Compound & Case & Method & Remark & Result \\
\hline
reaction Rh(C2H4)(Cp)* → Rh(Cp)* + C2H4* on Si-terminated MnP-type RhSi(011) (axes b < a < c) & - & RPBE//rev-vdW-DF2 & this method puts whole depositions too far uphill & ΔE$_r$ (each adsorbed species calculated separately) -1.12 eV \\
Ti(CH$_3$)_ads → Ti(CH$_2$)_ads + H_ads on aluminum-terminated Al$_3$Ti(110) & - & optB88-vdW//rev-vdW-DF2 & this method puts whole depositions too far uphill; the program warned about an electronic state & ΔE$_r$ (each adsorbed species calculated separately) 0.16 eV \\
SiHI_ads → SiI_ads + H_ads on silicon-terminated NiSi$_2$(111) & - & optB88-vdW//rev-vdW-DF2 & not checked against measurements & ΔE$_r$ (each adsorbed species calculated separately) -0.23 eV \\
amorphous hydrogenated silicon carbonitride (a-SiCN:H) containing 39 at.% hydrogen (Si$_{36}$N$_{22}$C$_{28}$H$_{54}$ model) & reaction Si-N + HCl → Si-Cl + H-N of one molecule with one Si-N bond, lowest found in a search over such bonds & rev-vdW-DF2 on r²SCAN+rVV10 geometries & the same calculation in r2SCAN+rVV10 missed its lab check on reaction energies; the glass is a bond-switching model & net reaction energy E$_{rxn}$ (reference: molecule in vacuum and empty glass matrix, negative values favorable) -1.45 eV \\
CH$_3$C(O)CHC(CH)O_ads → CH$_3$C(O)CHC(C)O_ads + H_ads on silicon-terminated CoSi$_2$(111) & - & rev-vdW-DF2 & not checked against measurements; the surface itself rearranges & ΔE$_r$ (each adsorbed species calculated separately) 0.22 eV \\
bond-breaking step that turns adsorbed SiHF into adsorbed SiH plus fluorine adatom on Co/Si-terminated CoSi(100) & - & optB88-vdW//rev-vdW-DF2 & not checked against measurements & ΔE$_r$ (each adsorbed species calculated separately) 0.29 eV \\
H-terminated Ge(100)-(2×1), one H per surface dimer atom & reaction Ge-H* + SiH2Cl2 → Ge-Cl* + SiH3Cl, 1.28 nm² cell & r²SCAN+rVV10 & not checked against measurements & ΔE, separated reactants → adsorbed products -0.11 eV; net reaction energy with reactants and products at infinite separation 0.17 eV; energy required to desorb the gaseous product 0.28 eV \\
conversion of adsorbed RhH(CO)$_2$ and adsorbed hydrogen into adsorbed Rh(CO)$_2$ and adsorbed H$_2$ on Rh(111) & - & r²SCAN+rVV10//rev-vdW-DF2 & this method puts whole depositions too far uphill; the slab's lower magnetic state isn't used & ΔE$_r$ (each adsorbed species calculated separately) 0.47 eV \\
the reaction cyclo[C(CC)CHCHC(CH2)CHCH]* + O* → cyclo[C(CC)CHCHC(CH)CHCH]* + OH* on Ru(0001) & - & optB88-vdW//rev-vdW-DF2 & not checked against measurements & ΔE$_r$ (each adsorbed species calculated separately) 0.79 eV \\
conversion of adsorbed Mo(OH)F$_4$ and adsorbed hydrogen into adsorbed MoF$_4$ and adsorbed H$_2$O on Mo(110) & - & RPBE//rev-vdW-DF2 & this method puts whole depositions too far uphill & ΔE$_r$ (each adsorbed species calculated separately) 0.69 eV \\
amorphous HfO$_2$ surface bearing 6.7 OH groups per nm² & reaction [C4H10O3P]H* + Hf(MeCp)2Me(OMe) → [C4H10O3P]Hf(MeCp)2(OMe)* + CH4 (Hf(MeCp)2Me(OMe) = methoxo(methyl)bis(methylcyclopentadienyl)hafnium) at a full inhibitor layer of butylphosphonic acid (bound by BuPO3H2 + OH* → PC4H10O3* + H2O; 3.3 per nm²), 1.19 nm² cell & rev-vdW-DF2//r²SCAN+rVV10 & not checked against measurements; one patch of a glass that a learned potential made; other bonds change too & ΔE, separated reactants → adsorbed products -0.99 eV; net reaction energy with reactants and products at infinite separation -1.72 eV \\
a-SiBCN (8 at.% H, Si$_{28}$B$_{24}$N$_{54}$C$_8$H$_{10}$ supercell) & reaction Si-C + H2 → Si-H + H-C of one molecule with one Si-C bond, at one 1.77 Å bond picked for a low transition state and for a low product, with the attacked Si bonded to 2 N and 1 C, and the leaving C to 1 B and 2 Si at angles of 110° and 117° to the bond & PBE0-D3(BJ) on r²SCAN+rVV10 geometries & the same calculation in r2SCAN+rVV10 missed its lab check on reaction energies; the glass is a bond-switching model; other bonds change too; this glass's gap and easiest reactions may be those of defects; the attacked bond doesn't fully break & net reaction energy E$_{rxn}$ (reference: molecule in vacuum and empty glass matrix, negative values favorable) -2.18 eV \\
reaction Ta((CH3)3CNH2)N* → TaN* + (CH3)3CNH2* on N-terminated ε-TaN(10-11) & - & rev-vdW-DF2 & this method puts whole depositions too far uphill & ΔE$_r$ (each adsorbed species calculated separately) -0.17 eV \\
amorphous SiO$_2$ surface bearing 4.1 OH groups per nm² & reaction [C2H2N3]* + Ru(EtCp)2 → EtCp* + [C2H2N3]Ru(EtCp) (Ru(EtCp)2 = bis(ethylcyclopentadienyl)ruthenium) at a full inhibitor layer of 1,2,4-triazole (bound by triazole + OH* → C2H2N3* + H2O; 3.4 per nm²), less one molecule per cell,, 1.45 nm² cell & HSE06-D3(BJ)//r²SCAN+rVV10 & not checked against measurements; one patch of a glass that a learned potential made; the slab has a lower form & net reaction energy with reactants and products at infinite separation 2.60 eV \\
Si(100)-(2×1), with one Cl on each dimer atom & reaction HfCl4 → HfCl4 (which only trades Cl with the surface, and is left with no bond to it), 1.18 nm² cell & ωB97M-V//r²SCAN+rVV10 & not checked against measurements; a product has no bond to the surface, and might desorb & ΔE, separated reactants → adsorbed products -0.37 eV \\
the reaction SiHCl2* → SiHCl* + Cl* on Si-terminated IrSi(011) (axes b < a < c) & - & rev-vdW-DF2 & not checked against measurements & ΔE$_r$ (each adsorbed species calculated separately) -0.38 eV \\
reaction Ni(CH3CH(CH3)NC(CH2)NCH(CH3)CH3)(iPr-amd)* → Ni(iPr-amd)* + CH3CH(CH3)NC(CH2)NCH(CH3)CH3* on Ni/Si-terminated NiSi(111) & iPr-amd: N,N'-diisopropylacetamidinate & rev-vdW-DF2 & this method puts whole depositions too far uphill & ΔE$_r$ (each adsorbed species calculated separately) -1.38 eV \\
CCHCHCHCHO* → CCHCHCHCO* + H* on Ni(111) & - & optB88-vdW//rev-vdW-DF2 & not checked against measurements & ΔE$_r$ (each adsorbed species calculated separately) -0.20 eV \\
CO$_2$* → CO* + O* on the Al-terminated θ-CuAl$_2$(001) surface & - & r²SCAN+rVV10//rev-vdW-DF2 & not checked against measurements & ΔE$_r$ (each adsorbed species calculated separately) -0.55 eV \\
Hf$_2$Si$_2$O$_5$N$_2$ (amorphous) & reaction Hf-N + H2O → Hf-OH + H-N of one molecule with one Hf-N bond, lowest found in a search over such bonds & PBE0-D3(BJ) on r²SCAN+rVV10 geometries & the same calculation in r2SCAN+rVV10 missed its lab check on reaction energies; a learned potential made the glass; the search is unsure in glasses with a metal; the attacked bond doesn't fully break & net reaction energy E$_{rxn}$ (reference: molecule in vacuum and empty glass matrix, negative values favorable) -1.62 eV \\
reaction N2* → 2 N* on Mo/N-terminated β-Mo2N(001) & - & optB88-vdW//rev-vdW-DF2 & not checked against measurements & ΔE$_r$ (each adsorbed species calculated separately) -1.17 eV \\
clean Cu(100) surface & reaction BuSH → SBu* + H* (by S-H scission; BuSH = butanethiol), 1.01 nm² cell & RPBE//r²SCAN+rVV10 & not checked against measurements & adsorbed-product state energy with respect to the isolated reactants (with annealing of the surface) -0.73 eV \\
reaction Ti(N(CH3)2)2(NH)* → Ti(N(CH3)2)(NH)* + N(CH3)2* on N/Ti-terminated TiN(100) & - & r²SCAN+rVV10//rev-vdW-DF2 & this method puts whole depositions too far uphill & ΔE$_r$ (each adsorbed species calculated separately) 1.23 eV \\
Ti(CH3)Cl3(ads) + AlCl3(ads) → Ti(CH3)Cl2(ads) + AlCl4(ads) on Al-terminated γ-TiAl(110) & - & rev-vdW-DF2 & this method puts whole depositions too far uphill & ΔE$_r$ (each adsorbed species calculated separately) 0.73 eV \\
NiAl(110) surface carrying 9.7 F atoms per nm² on its terrace & etch step *AlF2 + *F → AlF3(g) (the Al is an adatom, and takes F from the terrace), 0.92 nm² cell & RPBE//r²SCAN+rVV10 & not checked against measurements & ΔE$_{rxn}$ with the product adsorbed in its lowest-energy form found -1.08 eV \\
Ta(C$_2$H$_4$)Cl$_4$* dissociation to TaCl$_4$* + C$_2$H$_4$* on Al$_3$Ta(110)-Al & - & optB88-vdW//rev-vdW-DF2 & this method puts whole depositions too far uphill; the program warned about an electronic state & ΔE$_r$ (each adsorbed species calculated separately) -0.44 eV \\
(0001)-oriented beta-Si$_3$N$_4$ with surface concentrations of 6.0 NH$_2$/nm2 and 6.0 NH/nm2 & reaction N-SiH2I* + NH2 → N-SiHI* + NH3 (hydrogen abstraction by a radical; following N-H* + SiH2I2 → N-SiH2I* + HI; the grafted Si is bonded to one NH of the surface), 1.50 nm² cell & HSE06-D3(BJ)//r²SCAN+rVV10 & not checked against measurements & reaction energy after byproduct desorption, relative to the separated reactants -1.01 eV; ΔE$_{rxn}$ from separated reactants to products still adsorbed on the surface -1.33 eV; volatile by-product desorption energy 0.32 eV \\
SiN(CH$_3$)$_2$* → N(CH$_3$)$_2$* + Si* on the (10-12) face of TaSi$_2$ terminated by Si & - & rev-vdW-DF2 & not checked against measurements & ΔE$_r$ (each adsorbed species calculated separately) -0.21 eV \\
CoH(PF$_3$)* → Co(PF$_3$)* + H* on Co(0001) & - & r²SCAN+rVV10//rev-vdW-DF2 & this method puts whole depositions too far uphill; a ligand is bound by another atom than usual; a bond is so stretched that an adsorbate may be little more than its pieces & ΔE$_r$ (each adsorbed species calculated separately) -0.19 eV \\
otherwise clean Si0.25Ge0.75(001)-2×1, strained to the lattice of Si (−3.0%) & reaction H* + H* → H2(g) (recombinative desorption) at the two atoms of one dimer (Si-H and Si-H), 2.36 nm² cell & RPBE//r²SCAN+rVV10 & not checked against measurements; one random arrangement of the alloy & energy of reaction to the separated products 1.51 eV; ΔE$_{rxn}$ (adsorbed products, before desorption) 1.52 eV; energy of desorption of the gaseous product -0.01 eV \\
elementary step MoF$_2$* + H* → MoF* + HF* on hexagonal MoSi$_2$(10-11) with Si termination & - & RPBE//rev-vdW-DF2 & this method puts whole depositions too far uphill & ΔE$_r$ (each adsorbed species calculated separately) 0.56 eV \\
amorphous SiO2 with one OH group to six Si (modelled as Si36O75H6) & reaction Si-OH + HF → Si-F + H2O of one molecule with one Si-OH bond, mean over 3 typical bonds & r²SCAN+rVV10 & this method missed its lab check on reaction energies; the glass is a bond-switching model & E(reacted glass) + E(gas-phase by-product) − E(pristine glass) − E(gas-phase reactant) -0.28 eV \\